Calculated properties

Task: estimate the r2SCAN meta-GGA result for BaAu2H4 in P-3m1.
Answer: V/N 15.2 Å^3/atom

Q: What does DFT (PBEsol) give for B1 ThC?
A: The phonon-limited resistivity along the most conductive direction at 300 K is 34.20 μΩ·cm, the ratio of the resistivity along the least conductive direction to that along the most conductive is 1.00, the ρph(77 K) from Ziman's resistivity formula is 2.75 μΩ·cm, the temperature coefficient of the phonon-limited resistivity at 300 K is 0.41 % per K, the Drude relaxation time at 300 K is 8.2 fs and the unscreened plasma energy ħω_p calculated with the PBEsol functional is 4.17 eV.

Q: What does linear response in PBEsol give for Zr3Cd in P4/mmm?
A: The λe-ph is 0.56.

Task: estimate the rev-vdW-DF2 result for BeHfF6 in R-3.
Answer: formation energy from the elements -3.57 eV per atom

Q: What does r²SCAN with independent particles and HSE06's gap give for Cs2Sn3S6 in C2/m, #12 (gap: HSE06, wavelength: 490, thickness: 500)?
A: The variation of the optical absorption onset with polarisation is 0.08 eV, the linear absorption coefficient at a wavelength of 490 nm is 0.00 per μm, the photovoltaic efficiency limit for an absorber thickness of 500 nm is 20.2 % and the ε∞ (IPA) is 6.76.

Q: What does phonons alone in r²SCAN, at 300 K give for NaCa2Rh2H9 in P-3m1, #164?
A: The electron mean free path λ at 300 K (r2SCAN) is 10.9 nm.

Task: estimate the HSE06 hybrid DFT result for half-Heusler ZrCoBi.
Answer: theoretical VBM–CBM gap 1.31 eV

Q: What does r2SCAN meta-GGA give for Ca2PtCd in Fm-3m, #225?
A: The net spin moment is 0.00 μB per atom.

Task: estimate the r²SCAN+rVV10 result for Li2Br3O2(ClO2) in Cm, #8.
Answer: mass per unit volume 2.92 g/cc and E_coh per atom 2.63 eV per atom

Q: What does HSE06 hybrid DFT give for Th2(CN2)N2 in Cmce, #64?
A: The theoretical VBM–CBM gap is 3.55 eV.

Q: What does r2SCAN meta-GGA give for RhSbAs in P21/c, #14?
A: The formation energy from the elements is -0.48 eV per atom.

Task: estimate the HSE06+D3 result for TiOBr in Pmmn, #59.
Answer: net spin moment 0.00 μB per atom

When MoRe (D8b, P42/mnm) is measured, the superconducting temperature is 7.8 K.
Task: estimate the isotropic Eliashberg theory in PBEsol result for MoRe in Pm-3m, #221.
Answer: superconducting transition temperature from isotropic Eliashberg theory 18.5 K

Task: estimate the r2SCAN meta-GGA result for Cs2Au2Hg in Cm, #8.
Answer: theoretical VBM–CBM gap 0.39 eV

Task: estimate the Boltzmann transport with scattering in proportion to the density of states (r²SCAN's bands fitted to HSE06's, with spin-orbit coupling) result for double perovskite Ba2MgWO6 in Fm-3m (temperature: 600, bands: hse06, doping: 21).
Answer: Seebeck coefficient at 600 K and an electron concentration of 10²¹ cm⁻³ with a scattering rate proportional to the density of states -95 μV K⁻¹ and Seebeck coefficient at 600 K and a hole concentration of 10²¹ cm⁻³ with a scattering rate proportional to the density of states 209 μV K⁻¹

Task: estimate the r2SCAN meta-GGA result for InNb2CS2 in P-3m1, #164.
Answer: spin polarization of the current (negative for minority spin) 0.0 %, lowest plasma frequency ωp along any direction 1.20 eV, largest principal value of the plasma frequency tensor 5.97 eV, ρλ product 16.1 10⁻¹⁶ Ω m², ρλ along the best axis 11.2 10⁻¹⁶ Ω m² and ρλ along the worst axis 132.0 10⁻¹⁶ Ω m²